Simulation summary

Calculations on Cr2Pt [Fd-3m] with PET-OMat-S (machine-learned potential) yield a volume of 13 Å³/atom. With hybrid DFT (HSE06), we obtain for BaSn3Pd [I4mm] a volume of 27 Å³/atom.